Computed values

Task: estimate the r2SCAN molecular dynamics result for a recoiling Se atom in tungsten(IV) selenide (2H stacking, CN = 3 (W), 150-atom cell, 0 K, cell parameters from r2SCAN+rVV10, launched in the [-1 0.04 0.96 0.42] direction, 4° off the nearest bond, miss distance 0.2 Å from the W atom 2.5 Å in front, one MD trajectory, 35.7 eV PKA).
Answer: number of vacant Se sites left 0.00, number of vacant W sites left 1, number of atoms left out of place (interstitial, shifted or on another element's site) 2, number of atoms that took a like atom's site 0.00 and final distance of the struck atom from its site 0.1 Å